Calculated properties

AlSb (R-3m), under 4 GPa pressure; GGA-PBEsol; density of states within about 0.2 eV of the Fermi level 0.503 states/eV per atom; mean Fermi velocity 14.07 10⁵ m/s
FeCoNi2B4 (Pm); LDA; density of states within about 0.2 eV of the Fermi level 0.426 states/eV per atom
YPdGeSi (Cmcm); GGA-PBEsol; density of states within about 0.2 eV of the Fermi level 0.312 states/eV per atom
Zr2PtSi2 (Immm); GGA-PBEsol; density of states within about 0.2 eV of the Fermi level 0.557 states/eV per atom; shear modulus (Hill average) 104.1 GPa; Young's modulus (Hill average) 261.2 GPa; Poisson's ratio (Hill average) 0.255; longitudinal speed of sound in a polycrystal 6.045 km/s; transverse speed of sound in a polycrystal 3.466 km/s
Ni3In2Te2 (C2/m), biaxial ε∥ = +1.5%, (100) plane; r2SCAN+rVV10; density of states within about 0.2 eV of the Fermi level 0.483 states/eV per atom
Hf6InBi (Pm-3); AM05; density of states within about 0.2 eV of the Fermi level 1.171 states/eV per atom
ScSe3 (Cmcm), +2.4% [010] uniaxial strain, lateral dimensions fixed; rev-vdW-DF2; density of states within about 0.2 eV of the Fermi level 0.202 states/eV per atom; energy relative to the unstrained cell 1.908 meV/atom; uniaxial stress, positive in tension 1.288 GPa
CoPt3Ni4 (Imm2), biaxial ε∥ = +1%, (100) plane; HSE; density of states within about 0.2 eV of the Fermi level 0.337 states/eV per atom; spin polarisation near the Fermi level -37.29 %; largest spin moment on one atom 2.396 μB
Pd4NiCuSn2 (Pmmm), applied [010]–[001] shear of +3%; HSE; density of states within about 0.2 eV of the Fermi level 0.305 states/eV per atom; energy relative to the unstrained cell 2.828 meV/atom; shear stress 2.047 GPa
Ti2PtAl3 (Cmmm), applied [100]–[010] shear of +4.5%; r²SCAN; density of states within about 0.2 eV of the Fermi level 0.614 states/eV per atom; energy relative to the unstrained cell 9.889 meV/atom; shear stress 4.618 GPa
CoIrGe2 (P2_1), under uniaxial strain of -0.8% in the [001] direction; GGA-PBEsol; density of states within about 0.2 eV of the Fermi level 0.376 states/eV per atom
Ca5Ga4Ge (P4/mmm); HSE; density of states within about 0.2 eV of the Fermi level 0.372 states/eV per atom